DFT results

With r²SCAN, we obtain for Sn3GeO8 [C2/c] a density of 6.93 g/cm³, an energy above competing phases of 32 meV/atom and a cohesive energy of 4.86 eV/atom. Calculations on Cr₄C₃ [Pm3̄m] with r²SCAN yield a density of 5.95 g/cm³, an energy above competing phases of 176 meV/atom, a cohesive energy of 5.08 eV/atom and a states at Fermi level of 0.49 per eV per atom. Calculations on Li3Ba3Lu2ScO9 [C2221] with r2SCAN+rVV10 yield a density of 6.61 g/cm³, an energy above competing phases of 1 meV/atom and a cohesive energy of 5.94 eV/atom. With r2SCAN+U, we obtain for α-silver metavanadate [C2/c] a bulk modulus of 42 GPa. Calculations on the (010) surface of Sr₄NiOsO₈ [Cmmm] with r²SCAN yield a surface energy of 0.76 J/m2. With r2SCAN+U, we obtain for Ba₂NiNbO₆ [R3̄m] a shear modulus of 73 GPa and a Young's modulus of 185 GPa. With r2SCAN+rVV10, we obtain for the (211) surface of MgHf₃O [Pm3̄m] a surface energy of 1.87 J/m2. Calculations on KZr₂N₃ [I4/mmm] with r2SCANh yield a volume of 15.7 Å³/atom.